low-density a-InGaZnO4 (ρ = 5.24 g/cm³), Ga atom (bonded to 4 O; 3.69 Å from the defect) at an O vacancy (charge 0; the missing O was bonded to 2 Ga and 1 Zn; nearest metals Ga at 1.5 Å, Ga at 1.6 Å, Zn at 1.9 Å, Zn at 3.1 Å and Ga at 3.7 Å) by r2SCAN (remark: such values missed their lab check; a learned potential made the glass) => ⁷¹Ga NMR quadrupolar coupling parameter C_Q -12.5 MHz, ηQ 0.51